Simulation summary

Q: What does LAK on r2SCAN geometries give for an O atom (neighbours Ga at 1.87 Å (which has 4 O), Ga at 1.89 Å (4 O), Ga at 1.92 Å (3 O); 3.18 Å from the defect) at an O vacancy holding one H (charge 0; as H on metal; the missing O was bonded to 2 Ga and 1 Zn; nearest metals Ga at 1.8 Å, Ga at 2.0 Å, Zn at 2.4 Å, Ga at 3.6 Å and Ga at 3.6 Å) in Ga-Zn-O in the amorphous phase (Ga:Zn at. ratio 2:1) (remark: not checked against measurements; a learned potential made the glass; it may ionize in a larger cell; this form is never the stable one in HSE06)?
A: The isotropic ¹⁷O hyperfine coupling is -94.0 MHz, the principal ¹⁷O hyperfine value (smallest in size) is -86.0 MHz, the principal ¹⁷O hyperfine value (middle in size) is -87.0 MHz and the principal ¹⁷O hyperfine value (largest in size) is -108 MHz.

Task: estimate the LAK on r2SCAN geometries result for an O atom (neighbours Ga at 1.92 Å (which has 4 O), Ga at 1.92 Å (4 O), Zn at 2.14 Å (4 O), Zn at 2.15 Å (5 O); 5.27 Å from the defect) at an O vacancy holding one H (charge 0; as H on metal; the missing O was bonded to 2 Ga and 1 Zn; nearest metals Ga at 1.9 Å, Ga at 2.0 Å, Zn at 3.4 Å, Ga at 3.7 Å and Ga at 3.7 Å) in Ga-Zn-O in the amorphous phase (Ga:Zn at. ratio 1:1) (remark: not checked against measurements; a learned potential made the glass; this form is never the stable one in HSE06).
Answer: isotropic ¹⁷O hyperfine coupling -78.6 MHz, principal ¹⁷O hyperfine value (smallest in size) -71.0 MHz, principal ¹⁷O hyperfine value (middle in size) -71.2 MHz and principal ¹⁷O hyperfine value (largest in size) -93.7 MHz

Q: What does DFT-r2SCAN give for an O atom (neighbours Ga at 1.88 Å (which has 4 O), Zn at 2.01 Å (3 O), Zn at 2.06 Å (4 O), Zn at 2.10 Å (4 O); 2.31 Å from the defect) at an O vacancy holding one H (charge 0; as H on metal; the missing O was bonded to 2 Ga and 1 Zn; nearest metals Zn at 1.6 Å, Ga at 2.0 Å, Ga at 2.6 Å, Ga at 3.2 Å and Zn at 3.2 Å) in amorphous Ga-Zn oxide (Ga:Zn = 1:2) (remark: not checked against measurements; a learned potential made the glass; it may ionize in a larger cell; this form is never the stable one in HSE06)?
A: The isotropic ¹⁷O hyperfine coupling is -68.6 MHz, the principal ¹⁷O hyperfine value (smallest in size) is -55.5 MHz, the principal ¹⁷O hyperfine value (middle in size) is -55.9 MHz and the principal ¹⁷O hyperfine value (largest in size) is -94.3 MHz.

Task: estimate the HSE06 on r2SCAN geometries result for an O atom (neighbours Ga at 1.90 Å (which has 4 O), Zn at 2.00 Å (4 O), Zn at 2.06 Å (3 O), Zn at 2.10 Å (4 O); 3.1 Å from the defect) at an O vacancy holding one H (charge 0; as H on metal; the missing O was bonded to 3 In and 1 Zn; nearest metals Zn at 1.8 Å, In at 1.9 Å, In at 2.3 Å, In at 2.3 Å and Ga at 3.5 Å) in am-InGaZnO4 (remark: not checked against measurements; a learned potential made the glass; it may ionize in a larger cell; this form is never the stable one in HSE06).
Answer: isotropic ¹⁷O hyperfine coupling -78.1 MHz, principal ¹⁷O hyperfine value (smallest in size) -73.1 MHz, principal ¹⁷O hyperfine value (middle in size) -73.4 MHz and principal ¹⁷O hyperfine value (largest in size) -87.8 MHz

Q: What does DFT-r2SCAN give for an O atom (neighbours Ga at 1.85 Å (which has 4 O), Ga at 1.88 Å (3 O), Ga at 1.90 Å (5 O); 2.54 Å from the defect) at an O vacancy holding one H (charge 0; as H on metal; the missing O was bonded to 4 Ga; nearest metals Ga at 1.9 Å, Ga at 2.1 Å, Ga at 2.5 Å, Ga at 2.5 Å and Ga at 2.6 Å) in In-Ga-O in the amorphous phase (In:Ga at. ratio 1:5) (remark: not checked against measurements; a learned potential made the glass; it may ionize in a larger cell; this form is never the stable one in HSE06)?
A: The isotropic ¹⁷O hyperfine coupling is -87.0 MHz, the principal ¹⁷O hyperfine value (smallest in size) is -80.0 MHz, the principal ¹⁷O hyperfine value (middle in size) is -80.0 MHz and the principal ¹⁷O hyperfine value (largest in size) is -102 MHz.